Calculated properties

compound & symmetry & system & theory & remark & result & experiment \\
\hline
ordered Cd0.5Zn0.5Te & P3m1 & Bi-for-Cd substitution (site 1 of 3), sublattice concentration 1/9 & SevenNet-l3i5 (machine-learned potential) & - & substitutional energy 1.19 eV & - \\
MoB-type tungsten monoboride & - & (110) surface, 6.6 Å thick film & vdW-DF & - & work function Φ 4.62 eV & - \\
AsSbSe3 & Pnma & Sn-for-Sb substitution, sublattice concentration 1/8 & rVV10 & - & length of lattice vector a 13.06 Å; b 3.932 Å; unit-cell parameter c 10.60 Å; avg. dopant–NN distance (5 neighbors) 2.987 Å; ΔV/V (per-atom volumes) -0.453 % & - \\
NiS & P-3m1 & - & DFT (PBE) & - & length of lattice vector a 3.449 Å; unit-cell parameter c 5.193 Å & - \\
AlBNP & P3m1 & Sn-for-Al substitution, sublattice concentration 1/9 & PBE+D3(BJ) & - & length of lattice vector a 3.179 Å; unit-cell parameter c 6.429 Å; avg. dopant–NN distance (3 neighbors) 1.995 Å; ΔV/V (per-atom volumes) 0.536 % & - \\
CuSn4 & Ccce & (010) surface, 12.1 Å film & DFT (PBE) & - & work function Φ 3.94 eV & - \\
A15 V3Ge & Pm-3n & - & DFT-LDA & - & length of lattice vector a 4.665 Å & a = 4.77 Å (A15) \\
MgPb & C2/m & (100) surface, 5.5 Å thick film & DFT (PBEsol) & - & film thickness (nucleus to nucleus) 2.859 Å & - \\
Cu3VSeS3 & R3m & - & DFT (PBE) & - & formation energy from the elements -0.59 eV/atom & - \\
W2Co2BAs & Pmn21 & (100) surface, 3.4 Å thick film & DFT-LDA & - & density of states N(E) averaged over approximately EF ± 0.2 eV 1.141 states/eV per atom & - \\
BaSrZrSnO6 & I-4 & - & mBJ & - & CBM effective mass 0.53 m_0 & - \\
ordered GaP0.5As0.5 & P-4m2 & (100) surface, 17.7 Å thick film & PBEsol+D3 & doubtful: it includes the strain energy of another functional's geometry & E_surf 0.98 J/m^2 & - \\